[GFN1-xTB (tight binding)] ordered Ge0.8Sn0.2 (space group I-4m2): lowest optical phonon at the zone centre (negative if imaginary) = 28.97 cm⁻¹